Simulation summary

Crystal & System & Method & Remark & Result \\
\hline
benzaldehyde adsorbed on bare α-MoO3(010) & molecular adsorption, coverage 0.77 nm⁻² & r2SCAN+rVV10 & - & adsorbate net charge from Bader analysis 0.04 e; adsorbate-induced shift of the vacuum level -1.09 eV \\
MoHCp adsorbed on Mo(110) & - & rev-vdW-DF2 & - & q_ads (Bader) -1.36 e; work function change upon adsorption at one adsorbate per 1.12 nm² -0.79 eV; highest adsorbate normal-mode frequency (harmonic approximation) 3054 cm⁻¹ \\
cyclic C(CH(CH3)2)CHCH2C(CH3)CHCH adsorbed on Ru(10-11) & - & rev-vdW-DF2 & - & q_ads (Bader) -0.38 e; work function change upon adsorption at one adsorbate per 1.59 nm² -0.87 eV; highest adsorbate normal-mode frequency (harmonic approximation) 3058 cm⁻¹ \\
(N,N'-diisopropylacetamidinato)copper dimer adsorbed on α-cristobalite SiO2(101) with 4.9 single silanols per nm² & molecular adsorption, coverage 0.61 nm⁻² & r2SCAN+rVV10 & - & adsorbate net charge from Bader analysis 0.14 e; adsorbate-induced shift of the vacuum level -0.65 eV \\
iPrOH adsorbed on hydroxylated anatase TiO2(001), with 4.7 terminal OH per nm² & coverage 0.78 per nm², intact & r2SCAN+rVV10 & the real surface's reconstruction is left out & adsorbate net charge from Bader analysis 0.09 e; adsorbate-induced shift of the vacuum level -0.60 eV \\
adsorbed CH3C(C)NC on Ni(111) & - & rev-vdW-DF2 & - & q_ads (Bader) -0.75 e; work function change upon adsorption at one adsorbate per 0.85 nm² -0.44 eV; highest adsorbate normal-mode frequency (harmonic approximation) 3045 cm⁻¹ \\
SiMe2(NMe2)2 adsorbed on a free monolayer of MoS2 & molecular adsorption, coverage 0.72 nm⁻² & r2SCAN+rVV10 & - & adsorbate net charge from Bader analysis 0.02 e; adsorbate-induced shift of the vacuum level -0.24 eV \\
HfCp(NMe2)3 adsorbed on β-Si3N4(0001) with 6.0 F and 6.0 NH per nm² & molecular adsorption, coverage 0.67 nm⁻² & r2SCAN+rVV10 & - & adsorbate net charge from Bader analysis 0.04 e; adsorbate-induced shift of the vacuum level -0.05 eV \\